Formula  System  Functional  Remark  Result
single W atom on freestanding 1T-PtSe2 monolayer with one Se vacancy in the top Se layer  -  rev-vdW-DF2 on r2SCAN+rVV10 geometries  the same calculation in r2SCAN+rVV10 missed its lab check; a lower state that displaces an atom of the sheet isn't counted  binding energy at the global-minimum site with respect to the free atom, positive if bound 6.23 eV
wurtzite aluminum nitride  Ir_Al defect, defect charge of +2  r2SCAN  -  minimum principal value of the onsite force-constant tensor Φ_ii of the iridium atom 16.1 eV/Å²; on-site IFC of Ir (intermediate axis) 31.6 eV/Å²; largest eigenvalue of the on-site force-constant matrix of Ir 31.6 eV/Å²
Si(100)-(2×1):H with one H on each dimer atom  etch step (*Ge)(*Si)(*SiH)SiF + HF(g) + H2O(g) → (*Ge)(*Si)SiF2 + *SiH2 + H2O(g) (HF breaking the Si-Si dimer bond, with H2O as the proton's relay; Ge in place of one of the site's Si neighbours), surface area of 1.18 nm² per cell  r2SCAN+rVV10  -  silicon-fluorine distance in the transition-state geometry, for the bond that forms 1.67 Å; oxygen-hydrogen distance in the transition-state geometry, for the bond that forms 1.01 Å; silicon-hydrogen distance in the transition-state geometry, for the bond that forms 2.09 Å; interatomic F-H distance in the activated complex (bond cleaved by the reaction) 1.53 Å; interatomic O-H distance in the activated complex (bond cleaved by the reaction) 1.05 Å; Si-Si distance at the transition state, a bond that the reaction breaks 3.29 Å
bare Cu(111)  surface Cu atom (bonded to 9 Cu, and to F of the adsorbate; level with the adsorbate-free surface's top heavy atom; one of 3 alike) beside reacted ClF (split into F (on Cu) and Cl (on Cu)), coverage 1.14 per nm²  r2SCAN on r2SCAN+rVV10 geometries  other products may be lower  Cu Bader charge (ground state) 0.18 e; final-state Bader charge of Cu, including the core-hole charge 0.67 e; range (max − min) of Cu 2p3/2 shifts over like atoms in the initial-state approximation 0.08 eV